Calculated properties

Within PBEsol, Sc₂Ni₂Zn [Immm] (-2.25% biaxial strain in (010), no Poisson relaxation) is found to have an electronic density of states near the Fermi level (within about 0.2 eV) of 0.627 states/eV per atom, a strain energy of 14.17 meV/atom and a mean biaxial stress (tension positive) of -6.616 GPa.

Within evGW@r2SCAN, ordered Rb₀.₂₅K₀.₇₅I [Cmmm] is found to have a calculated bandgap of 6.98 eV.

PbH3Br [Cmc21] (at 2.5 GPa) was studied in DD-r2SCANH, where its calculated bandgap equals 4.71 eV.

Within PET-OMAD-S (machine-learned potential), HfMoNb [I4mm] is found to have a ΔE (vs. P4/nmm phase) of -3.13 meV/atom.